Simulation summary

Sc3CoIn2 [P4/mmm], ε_biax = -1.2% in the (110) plane by BEEF-vdW → spin polarization near the Fermi level -3.80 %, largest local magnetic moment (spin contribution) 1.077 μ_B, strain-induced change in total energy 2.832 meV/atom, mean biaxial stress (tension positive) -1.854 GPa
TaMoS3Te [P3m1], ε_biax = -1% in the (0001) plane by rVV10 → spin polarization near the Fermi level -26.02 %, largest local magnetic moment (spin contribution) 0.283 μ_B, strain-induced change in total energy 2.359 meV/atom, mean biaxial stress (tension positive) -1.496 GPa